DFT results

We ran HSE06 on AsGaOSr in R3m and found that its calculated min. direct gap is 2.04 eV.
When F3H4NSn in Cm is calculated with HSE06+D3, the calculated min. direct gap is 5.61 eV, the calculated density is 3.00 g/cm³ and the E_compound − E_competing phases is 17 meV atom⁻¹.
We ran HSE06 on cubic CsSnBr3 in Pm-3m and found that its calculated min. direct gap is 0.86 eV.
When AlHSe2 in Pma2 is calculated with HSE06, the calculated min. direct gap is 3.90 eV.
When CaGeLi2O4 in I-42m is calculated with HSE06, the calculated min. direct gap is 6.18 eV.
When YBi3O6 in Pmn21 is calculated with HSE06, the calculated min. direct gap is 3.23 eV.
We ran HSE06 on BaBeGeO4 in Cm and found that its calculated min. direct gap is 5.88 eV.
When O6Te2TlY in P2_1/c is calculated with HSE06, the calculated min. direct gap is 4.02 eV.